| Formula | Symmetry | System | Method | Remark | Result |
|---|---|---|---|---|---|
| 15R-ZnS | R3m | Ga substituting for Zn (site 3 of 5), 20% Ga | PBEsol | - | lattice constant a 3.882 Å; mean distance from the doped site to its 4 nearest neighbours 2.362 Å; change in volume per atom 4.057 % |
| B11 ZrAg | P4/nmm | In substituting for Ag, 1 in 16 | PET-OMAD-S (machine-learned potential) | - | substitution energy 0.0 eV |
| TaWSi4 | Cmmm | (010) surface, 15.9 Å film | r2SCAN | - | work function 4.3 eV |
| GeSb₂Se₂Te₂ | R3m | isolated sheet, 1-layer | PBEsol | doubtful | ionization energy 5.7 eV |